HfHF(ads) → HfH(ads) + F(ads) on HfN(100) with mixed Hf/N termination / RPBE//rev-vdW-DF2 / transition-state energy relative to the adsorbed reactant: 1.51 eV
bare m-HfO2(-111) surface, surface O atom (bonded to 2 Hf, and to Ge of the adsorbate; 0.1 Å above the adsorbate-free surface's top heavy atom) beside reacted GeCl4 (split into Cl3Ge (on Hf and O) and Cl (on Hf)), at a coverage of 0.76/nm² / r2SCAN ΔSCF on r2SCAN+rVV10 geometries (remark: its lab check passed, but had no case like this; other products may be lower) / binding energy Eb of the oxygen 1s level with respect to the vacuum level of the surface without adsorbates (calibrated to one measured line): 536.81 eV / O 1s CLS relative to the substrate component: 1.32 eV / O 1s core-level shift excluding final-state screening, relative to the same line of the substrate: 0.98 eV / O 1s final-state shift vs. the substrate line: 0.34 eV
bare In0.5Ga0.5As(110) surface, O atom (bonded to Ru, and to 2 In of the surface) of intact adsorbed RuO4, at a coverage of 0.69/nm² / r2SCAN ΔSCF on r2SCAN+rVV10 geometries (remark: its lab check passed, but had no case like this; the alloy is an ordered stand-in; a bond of the surface opens; less sure, as electrons probably drifted into a level that the hole pulls down) / binding energy Eb of the oxygen 1s level with respect to the vacuum level of the surface without adsorbates (calibrated to one measured line): 534.75 eV
O vacancy near the interface between monoclinic ZrO2(001) and amorphous SiO2, ZrO2 on top, d = 1.9 Å from interface 2 into a-SiO2, local coordination 2 × Si / HISS (remark: one site in one model; shallow levels aren't counted) / lowest-formation-energy charge state at the VBM of monoclinic ZrO2: 2 e / thermodynamically stable charge q with EF at EC of monoclinic ZrO2: 0.00 e
bare W(110) slab, C atom (in C8H21N2Si; bonded to 3 H and C; one of 3 alike) of reacted SiH2(NEt2)2 (split into C8H21N2Si (on W) and H (on W)), at a coverage of 0.67/nm² / PBEsol ΔSCF on r2SCAN+rVV10 geometries (remark: not checked against measurements; other products may be lower; the hole is probably overscreened in this small cell; a charge-transfer final state, so the main line may lie higher) / core-level C 1s binding-energy shift (relative to C bonded to 3 H and C in gaseous SiH2(NEt2)2, after adding the adsorbate-free surface's work function): 0.24 eV
(110) facet of MgF2, ligand transfer F* + BCl3 → Cl* + BFCl2, which hands Cl to a top Mg atom (originally bonded to 5 F; already with 1 Cl in place of as many F), 1.58 nm² supercell / r2SCAN+rVV10 (remark: the product has a lower form) / r(Cl–Mg) for the newly formed bond, product: 2.49 Å
α-Al2O3 [R-3c], Pt on Al's site, charge -1, spin 1, about C3 symmetry, nucleus: O with 3 Al at 1.81 to 1.95 Å and 1 Pt at 2.22 Å, 2.22 Å from the atom with the most spin, mean of 3 alike / hybrid DFT (HSE06) / site-projected net spin of p character (PAW sphere): 0.084 electrons
a bilayer of WSSe (Se-W-S from the bottom) on WSSe (S-W-Se from the bottom) sliding from AbA BcB to AbA CaC stacking, at -2% biaxial strain, sites lettered from the bottom, anions in capitals / DFT (LDA) (remark: not checked against measurements) / lattice parameter fixed to that of the isolated monolayer at the same strain: 3.127 Å / change in the electrostatic potential step (top vacuum minus bottom vacuum): 76.8 mV / switchable 2D polarization (half the absolute change in out-of-plane dipole moment per unit area): 0.340 pC/m / sliding energy barrier: 14.42 meV per unit cell / interlayer sliding barrier per unit area: 1.703 meV/Å² / maximum shear stress along the interlayer sliding path: 483 MPa
rhombohedral Bi2Se3 [R-3m], Hf on Bi's site / r2SCAN+rVV10 / nearest-neighbour distance dNN of Hf (neighbour: Se), charge +1: 2.67 Å / displacement of Hf from the lattice site in charge state +1: 0.18 Å
reaction Rh(cod)(Cp)* → Rh(cod)* + (Cp)* on Rh(111) precovered with 1.3 (Cp) per nm², 1.57 nm² cell, cod: 1,5-cyclooctadiene / harmonic transition-state theory on RPBE//rev-vdW-DF2 (remark: the path may rise further; any barrier to entering the layer is left out; only an estimate, as no saddle converged; may be too fast, as any rise to the separated fragments isn't counted) / log10 γ (reaction probability per gas-phase collision with the surface, no blocking by the layer, 300 °C): -14.8
bare (101) surface of anatase TiO2, surface Ti atom (bonded to 5 O, and to F of the adsorbate; 0.4 Å below the adsorbate-free surface's top heavy atom; one of 2 alike) beside reacted XeF2 (split into Xe (with no bond to the surface) and 2 × F (on Ti)), at a coverage of 0.86/nm² / r2SCAN ΔSCF on r2SCAN+rVV10 geometries (remark: its lab check passed, but had no case like this; its calibration, in a metal, may not carry over; other products may be lower; less sure, as electrons probably drifted into a level that the hole pulls down; less sure for a transition metal in a compound) / binding energy Eb of the titanium 2p3/2 level with respect to the vacuum level of the surface without adsorbates (calibrated to one measured line): 463.51 eV
α-quartz SiO2(0001) with 9.7 geminal silanols per nm², 9.7 per nm² of which had OH swapped for Cl, recoil ejection of SiCl3 from the surface, 1.44 nm² cell, 0 K, one simulation of a 15.58 eV kick along the outward normal to the whole SiCl3 unit, which is anchored by 1 Si-O bond and whose Si sits 1.94 Å below the top atom / r2SCAN molecular dynamics / mag. moment on the SiCl3 (atomic spheres, 218.84 fs): 0.54 μB / mag. moment on the SiCl3 (atomic spheres, 269.05 fs): 0.52 μB / mag. moment on the SiCl3 (atomic spheres, 317.05 fs): 0.44 μB / mag. moment on the SiCl3 (atomic spheres, 364.71 fs): 0.40 μB / mag. moment on the SiCl3 (atomic spheres, 409.71 fs): 0.53 μB